Computed values

1. amorphous SiO2-Ta2O5 (molar ratio 66.7:33.3): r²SCAN+rVV10 (remark: a learned potential made the glass) constant-volume specific heat (harmonic approximation, 500 K) 0.479 J g⁻¹ K⁻¹, constant-volume specific heat (harmonic approximation, 600 K) 0.504 J g⁻¹ K⁻¹
2. amorphous Ti22Te78 oxide: r²SCAN+rVV10 (remark: a learned potential made the glass) constant-volume specific heat (harmonic approximation, 500 K) 0.473 J g⁻¹ K⁻¹, constant-volume specific heat (harmonic approximation, 600 K) 0.488 J g⁻¹ K⁻¹
3. amorphous Se55Ge28Sb17: r²SCAN+rVV10 (remark: a learned potential made the glass) constant-volume specific heat (harmonic approximation, 100 K) 0.214 J g⁻¹ K⁻¹, constant-volume specific heat (harmonic approximation, 150 K) 0.251 J g⁻¹ K⁻¹, constant-volume specific heat (harmonic approximation, 200 K) 0.268 J g⁻¹ K⁻¹, constant-volume specific heat (harmonic approximation, 250 K) 0.277 J g⁻¹ K⁻¹, constant-volume specific heat (harmonic approximation, 300 K) 0.282 J g⁻¹ K⁻¹, constant-volume specific heat (harmonic approximation, 400 K) 0.288 J g⁻¹ K⁻¹
4. amorphous As19Ge9S72: r²SCAN+rVV10 (remark: a learned potential made the glass) constant-volume specific heat (harmonic approximation, 100 K) 0.301 J g⁻¹ K⁻¹, constant-volume specific heat (harmonic approximation, 150 K) 0.390 J g⁻¹ K⁻¹, constant-volume specific heat (harmonic approximation, 200 K) 0.447 J g⁻¹ K⁻¹, constant-volume specific heat (harmonic approximation, 250 K) 0.482 J g⁻¹ K⁻¹, constant-volume specific heat (harmonic approximation, 300 K) 0.505 J g⁻¹ K⁻¹, constant-volume specific heat (harmonic approximation, 400 K) 0.530 J g⁻¹ K⁻¹
5. amorphous Al0.6Si0.32B0.08O0.66N0.66: r²SCAN+rVV10 (remark: a learned potential made the glass) constant-volume specific heat (harmonic approximation, 100 K) 0.202 J g⁻¹ K⁻¹, constant-volume specific heat (harmonic approximation, 150 K) 0.368 J g⁻¹ K⁻¹, constant-volume specific heat (harmonic approximation, 200 K) 0.519 J g⁻¹ K⁻¹, constant-volume specific heat (harmonic approximation, 250 K) 0.648 J g⁻¹ K⁻¹, constant-volume specific heat (harmonic approximation, 300 K) 0.754 J g⁻¹ K⁻¹, constant-volume specific heat (harmonic approximation, 400 K) 0.907 J g⁻¹ K⁻¹
6. amorphous HfO2-Ga2O3 (molar ratio 82.4:17.6): r²SCAN+rVV10 (remark: a learned potential made the glass) constant-volume specific heat (harmonic approximation, 500 K) 0.361 J g⁻¹ K⁻¹, constant-volume specific heat (harmonic approximation, 600 K) 0.373 J g⁻¹ K⁻¹
7. Co71B24Mo5 glass: DFT (r2SCAN) (remark: a learned potential made the glass) constant-volume specific heat (harmonic approximation, 100 K) 0.214 J g⁻¹ K⁻¹, constant-volume specific heat (harmonic approximation, 150 K) 0.307 J g⁻¹ K⁻¹, constant-volume specific heat (harmonic approximation, 200 K) 0.366 J g⁻¹ K⁻¹, constant-volume specific heat (harmonic approximation, 250 K) 0.403 J g⁻¹ K⁻¹, constant-volume specific heat (harmonic approximation, 300 K) 0.429 J g⁻¹ K⁻¹, constant-volume specific heat (harmonic approximation, 400 K) 0.459 J g⁻¹ K⁻¹
8. amorphous Ga79Si21 oxide: r²SCAN+rVV10 (remark: a learned potential made the glass) constant-volume specific heat (harmonic approximation, 100 K) 0.213 J g⁻¹ K⁻¹, constant-volume specific heat (harmonic approximation, 150 K) 0.321 J g⁻¹ K⁻¹, constant-volume specific heat (harmonic approximation, 200 K) 0.407 J g⁻¹ K⁻¹, constant-volume specific heat (harmonic approximation, 250 K) 0.475 J g⁻¹ K⁻¹, constant-volume specific heat (harmonic approximation, 300 K) 0.527 J g⁻¹ K⁻¹, constant-volume specific heat (harmonic approximation, 400 K) 0.599 J g⁻¹ K⁻¹
9. Ni82P11Zr7 glass: DFT (r2SCAN) (remark: a learned potential made the glass) constant-volume specific heat (harmonic approximation, 100 K) 0.235 J g⁻¹ K⁻¹, constant-volume specific heat (harmonic approximation, 150 K) 0.314 J g⁻¹ K⁻¹, constant-volume specific heat (harmonic approximation, 200 K) 0.357 J g⁻¹ K⁻¹, constant-volume specific heat (harmonic approximation, 250 K) 0.380 J g⁻¹ K⁻¹, constant-volume specific heat (harmonic approximation, 300 K) 0.395 J g⁻¹ K⁻¹, constant-volume specific heat (harmonic approximation, 400 K) 0.410 J g⁻¹ K⁻¹
10. amorphous SnO2-Al2O3-In2O3 (molar ratio 85.7:9.7:4.6): r²SCAN+rVV10 (remark: a learned potential made the glass) constant-volume specific heat (harmonic approximation, 100 K) 0.158 J g⁻¹ K⁻¹, constant-volume specific heat (harmonic approximation, 150 K) 0.241 J g⁻¹ K⁻¹, constant-volume specific heat (harmonic approximation, 200 K) 0.309 J g⁻¹ K⁻¹, constant-volume specific heat (harmonic approximation, 250 K) 0.360 J g⁻¹ K⁻¹, constant-volume specific heat (harmonic approximation, 300 K) 0.398 J g⁻¹ K⁻¹, constant-volume specific heat (harmonic approximation, 400 K) 0.448 J g⁻¹ K⁻¹
11. amorphous Se69As24Sb7: r²SCAN+rVV10 (remark: a learned potential made the glass) constant-volume specific heat (harmonic approximation, 500 K) 0.303 J g⁻¹ K⁻¹, constant-volume specific heat (harmonic approximation, 600 K) 0.304 J g⁻¹ K⁻¹
12. amorphous SiO1.04N0.64: r²SCAN+rVV10 (remark: a learned potential made the glass; the cells have voids) constant-volume specific heat (harmonic approximation, 500 K) 0.965 J g⁻¹ K⁻¹, constant-volume specific heat (harmonic approximation, 600 K) 1.03 J g⁻¹ K⁻¹
13. Fe70P18Si7B5 glass: DFT (r2SCAN) (remark: a learned potential made the glass) constant-volume specific heat (harmonic approximation, 100 K) 0.249 J g⁻¹ K⁻¹, constant-volume specific heat (harmonic approximation, 150 K) 0.351 J g⁻¹ K⁻¹, constant-volume specific heat (harmonic approximation, 200 K) 0.410 J g⁻¹ K⁻¹, constant-volume specific heat (harmonic approximation, 250 K) 0.445 J g⁻¹ K⁻¹, constant-volume specific heat (harmonic approximation, 300 K) 0.468 J g⁻¹ K⁻¹, constant-volume specific heat (harmonic approximation, 400 K) 0.492 J g⁻¹ K⁻¹
14. amorphous Te45Sb25Se25As5: r²SCAN+rVV10 (remark: a learned potential made the glass) constant-volume specific heat (harmonic approximation, 500 K) 0.222 J g⁻¹ K⁻¹, constant-volume specific heat (harmonic approximation, 600 K) 0.222 J g⁻¹ K⁻¹
15. amorphous C65H35 at 1.858 g/cm³: r²SCAN+rVV10 (remark: a learned potential made the glass) constant-volume specific heat (harmonic approximation, 500 K) 1.60 J g⁻¹ K⁻¹, constant-volume specific heat (harmonic approximation, 600 K) 1.83 J g⁻¹ K⁻¹
16. amorphous Si95B5 oxynitride with 5% N: r²SCAN+rVV10 (remark: a learned potential made the glass; the cells have voids) constant-volume specific heat (harmonic approximation, 500 K) 0.976 J g⁻¹ K⁻¹, constant-volume specific heat (harmonic approximation, 600 K) 1.04 J g⁻¹ K⁻¹
17. amorphous Ge14Te50Se36: r²SCAN+rVV10 (remark: a learned potential made the glass; the alloy has partly unmixed) constant-volume specific heat (harmonic approximation, 100 K) 0.187 J g⁻¹ K⁻¹, constant-volume specific heat (harmonic approximation, 150 K) 0.213 J g⁻¹ K⁻¹, constant-volume specific heat (harmonic approximation, 200 K) 0.225 J g⁻¹ K⁻¹, constant-volume specific heat (harmonic approximation, 250 K) 0.231 J g⁻¹ K⁻¹, constant-volume specific heat (harmonic approximation, 300 K) 0.235 J g⁻¹ K⁻¹, constant-volume specific heat (harmonic approximation, 400 K) 0.238 J g⁻¹ K⁻¹
18. amorphous Si0.29B0.42N0.13H0.16 (ρ = 2.162 g/cm³): r²SCAN+rVV10 (remark: a learned potential made the glass) constant-volume specific heat (harmonic approximation, 100 K) 0.244 J g⁻¹ K⁻¹, constant-volume specific heat (harmonic approximation, 150 K) 0.437 J g⁻¹ K⁻¹, constant-volume specific heat (harmonic approximation, 200 K) 0.620 J g⁻¹ K⁻¹, constant-volume specific heat (harmonic approximation, 250 K) 0.781 J g⁻¹ K⁻¹, constant-volume specific heat (harmonic approximation, 300 K) 0.917 J g⁻¹ K⁻¹, constant-volume specific heat (harmonic approximation, 400 K) 1.12 J g⁻¹ K⁻¹
19. amorphous Si67La20Zr13 oxide: r²SCAN+rVV10 (remark: a learned potential made the glass) constant-volume specific heat (harmonic approximation, 100 K) 0.215 J g⁻¹ K⁻¹, constant-volume specific heat (harmonic approximation, 150 K) 0.321 J g⁻¹ K⁻¹, constant-volume specific heat (harmonic approximation, 200 K) 0.407 J g⁻¹ K⁻¹, constant-volume specific heat (harmonic approximation, 250 K) 0.476 J g⁻¹ K⁻¹, constant-volume specific heat (harmonic approximation, 300 K) 0.532 J g⁻¹ K⁻¹, constant-volume specific heat (harmonic approximation, 400 K) 0.614 J g⁻¹ K⁻¹
20. amorphous C65B26N9 at 2.812 g/cm³: r²SCAN+rVV10 (remark: a learned potential made the glass) constant-volume specific heat (harmonic approximation, 100 K) 0.102 J g⁻¹ K⁻¹, constant-volume specific heat (harmonic approximation, 150 K) 0.250 J g⁻¹ K⁻¹, constant-volume specific heat (harmonic approximation, 200 K) 0.429 J g⁻¹ K⁻¹, constant-volume specific heat (harmonic approximation, 250 K) 0.615 J g⁻¹ K⁻¹, constant-volume specific heat (harmonic approximation, 300 K) 0.793 J g⁻¹ K⁻¹, constant-volume specific heat (harmonic approximation, 400 K) 1.10 J g⁻¹ K⁻¹
21. amorphous C64B18Si18 at 2.051 g/cm³: r²SCAN+rVV10 (remark: a learned potential made the glass) constant-volume specific heat (harmonic approximation, 500 K) 1.21 J g⁻¹ K⁻¹, constant-volume specific heat (harmonic approximation, 600 K) 1.32 J g⁻¹ K⁻¹
22. amorphous B0.18C0.6N0.17H0.05 (ρ = 2.467 g/cm³): r²SCAN+rVV10 (remark: a learned potential made the glass) constant-volume specific heat (harmonic approximation, 500 K) 1.32 J g⁻¹ K⁻¹, constant-volume specific heat (harmonic approximation, 600 K) 1.49 J g⁻¹ K⁻¹
23. amorphous Ta2O5-TiO2-SiO2-TeO2 (molar ratio 18.3:36.7:20.1:24.9): r²SCAN+rVV10 (remark: a learned potential made the glass) constant-volume specific heat (harmonic approximation, 500 K) 0.498 J g⁻¹ K⁻¹, constant-volume specific heat (harmonic approximation, 600 K) 0.518 J g⁻¹ K⁻¹
24. amorphous SiO2-B2O3-Y2O3 (molar ratio 82.4:8.8:8.8): r²SCAN+rVV10 (remark: a learned potential made the glass) constant-volume specific heat (harmonic approximation, 500 K) 0.871 J g⁻¹ K⁻¹, constant-volume specific heat (harmonic approximation, 600 K) 0.927 J g⁻¹ K⁻¹
25. amorphous Al0.55Si0.3La0.15O1.08N0.38: r²SCAN+rVV10 (remark: a learned potential made the glass) constant-volume specific heat (harmonic approximation, 100 K) 0.201 J g⁻¹ K⁻¹, constant-volume specific heat (harmonic approximation, 150 K) 0.324 J g⁻¹ K⁻¹, constant-volume specific heat (harmonic approximation, 200 K) 0.431 J g⁻¹ K⁻¹, constant-volume specific heat (harmonic approximation, 250 K) 0.520 J g⁻¹ K⁻¹, constant-volume specific heat (harmonic approximation, 300 K) 0.592 J g⁻¹ K⁻¹, constant-volume specific heat (harmonic approximation, 400 K) 0.694 J g⁻¹ K⁻¹
26. amorphous Se54As25Te21: r²SCAN+rVV10 (remark: a learned potential made the glass) constant-volume specific heat (harmonic approximation, 500 K) 0.279 J g⁻¹ K⁻¹, constant-volume specific heat (harmonic approximation, 600 K) 0.280 J g⁻¹ K⁻¹
27. Co59Fe28Y13 glass: DFT (r2SCAN) (remark: a learned potential made the glass) constant-volume specific heat (harmonic approximation, 500 K) 0.392 J g⁻¹ K⁻¹, constant-volume specific heat (harmonic approximation, 600 K) 0.395 J g⁻¹ K⁻¹
28. B20Co20Fe60 glass: DFT (r2SCAN) (remark: a learned potential made the glass) constant-volume specific heat (harmonic approximation, 500 K) 0.496 J g⁻¹ K⁻¹, constant-volume specific heat (harmonic approximation, 600 K) 0.504 J g⁻¹ K⁻¹
29. amorphous In65Ga35 oxide: r²SCAN+rVV10 (remark: a learned potential made the glass) constant-volume specific heat (harmonic approximation, 100 K) 0.176 J g⁻¹ K⁻¹, constant-volume specific heat (harmonic approximation, 150 K) 0.255 J g⁻¹ K⁻¹, constant-volume specific heat (harmonic approximation, 200 K) 0.316 J g⁻¹ K⁻¹, constant-volume specific heat (harmonic approximation, 250 K) 0.362 J g⁻¹ K⁻¹, constant-volume specific heat (harmonic approximation, 300 K) 0.394 J g⁻¹ K⁻¹, constant-volume specific heat (harmonic approximation, 400 K) 0.435 J g⁻¹ K⁻¹
30. Fe54Ni18P18B10 glass: DFT (r2SCAN) (remark: a learned potential made the glass) constant-volume specific heat (harmonic approximation, 100 K) 0.246 J g⁻¹ K⁻¹, constant-volume specific heat (harmonic approximation, 150 K) 0.344 J g⁻¹ K⁻¹, constant-volume specific heat (harmonic approximation, 200 K) 0.402 J g⁻¹ K⁻¹, constant-volume specific heat (harmonic approximation, 250 K) 0.438 J g⁻¹ K⁻¹, constant-volume specific heat (harmonic approximation, 300 K) 0.461 J g⁻¹ K⁻¹, constant-volume specific heat (harmonic approximation, 400 K) 0.487 J g⁻¹ K⁻¹
31. amorphous Si92B8 oxynitride with 92% N: r²SCAN+rVV10 (remark: a learned potential made the glass) constant-volume specific heat (harmonic approximation, 500 K) 0.970 J g⁻¹ K⁻¹, constant-volume specific heat (harmonic approximation, 600 K) 1.05 J g⁻¹ K⁻¹
32. amorphous Se54Ga23S13Ge10: r²SCAN+rVV10 (remark: a learned potential made the glass) constant-volume specific heat (harmonic approximation, 500 K) 0.347 J g⁻¹ K⁻¹, constant-volume specific heat (harmonic approximation, 600 K) 0.349 J g⁻¹ K⁻¹